Simulation summary

- Ba3W2N6 in I4/mmm: hybrid DFT (HSE06) density of electronic states g(E) within roughly 0.4 eV on either side of the Fermi level 0.077 states/eV per atom
- Co5GaC2 in Immm: optPBE-vdW density of electronic states g(E) within roughly 0.4 eV on either side of the Fermi level 0.838 states/eV per atom, largest atomic spin magnetic moment 0.863 Bohr magnetons
- Ni2AuIn in No. 225: MGGAC density of electronic states g(E) within roughly 0.4 eV on either side of the Fermi level 0.577 states/eV per atom
- Ti5NbCu6 in No. 71: vdW-DF-cx density of electronic states g(E) within roughly 0.4 eV on either side of the Fermi level 1.012 states/eV per atom
- AuCdSb in No. 198: hybrid DFT (HSE06) density of electronic states g(E) within roughly 0.4 eV on either side of the Fermi level 0.301 states/eV per atom
- Al6PSb5 in No. 47, at 6 GPa: DFT (PBEsol) density of electronic states g(E) within roughly 0.4 eV on either side of the Fermi level 0.458 states/eV per atom
- Ti4Co2AgIn4 in No. 10, +2.4% biaxial strain in the (001) plane: DFT (r2SCAN) (remark: doubtful: the average over energy may be far from the value at the Fermi level itself, and can even change the other way) density of electronic states g(E) within roughly 0.4 eV on either side of the Fermi level 0.652 states/eV per atom
- V3Nb3Ge2Si in No. 189, spins alternating (0001) planes: DFT (r2SCAN) density of electronic states g(E) within roughly 0.4 eV on either side of the Fermi level 0.816 states/eV per atom, largest atomic spin magnetic moment 0.933 Bohr magnetons, energy relative to the ferromagnetically initialized configuration 141.3 meV per V atom
- Y2Ir6Al3B in No. 187: mTASK density of electronic states g(E) within roughly 0.4 eV on either side of the Fermi level 0.418 states/eV per atom
- Ti3Ni4Ge4 in Immm: vdW-DF3-opt1 density of electronic states g(E) within roughly 0.4 eV on either side of the Fermi level 0.606 states/eV per atom
- Fe2ZnGa in No. 139: SCAN+rVV10 density of electronic states g(E) within roughly 0.4 eV on either side of the Fermi level 0.402 states/eV per atom, largest atomic spin magnetic moment 2.613 Bohr magnetons
- Au7Cu2In2 in Immm: DFT (r2SCAN) density of electronic states g(E) within roughly 0.4 eV on either side of the Fermi level 0.297 states/eV per atom
- MoO2 in No. 205, on the lattice of RuO2: DFT (PBEsol) density of electronic states g(E) within roughly 0.4 eV on either side of the Fermi level 0.705 states/eV per atom, spin polarization P close to the Fermi level 21.26 %, largest atomic spin magnetic moment 1.027 Bohr magnetons
- NbW3S5Te3 in No. 156, +1.5% biaxial strain in the (0001) plane: r2SCAN+D3(BJ) density of electronic states g(E) within roughly 0.4 eV on either side of the Fermi level 0.247 states/eV per atom, strain energy 5.968 meV/atom, avg. in-plane stress (+ = tension) 3.207 GPa
- Zr4In2AlGa in No. 65, +1% biaxial strain in the (001) plane: optB88-vdW density of electronic states g(E) within roughly 0.4 eV on either side of the Fermi level 0.695 states/eV per atom
- Fe2InSi in No. 123, no spin: TM density of electronic states g(E) within roughly 0.4 eV on either side of the Fermi level 1.134 states/eV per atom, ΔE relative to the FM-initialized calculation 13.94 meV per Fe atom